Calculated properties

defect complex of an oxygen vacancy and an added hydrogen atom near the a-HfO2/a-SiO2 heterointerface (depth in a-SiO2 = 5.5 Å, relative to interface 1) was studied in r2SCAN (remark: one site in one model; the passivant doesn't stay bonded at the defect; its depth differs with its charge; not checked against measurements), where its binding energy relative to interstitial H 4.0 Å into amorphous SiO2, bound positive, Fermi level at the amorphous HfO2 conduction band edge equals 0.07 eV.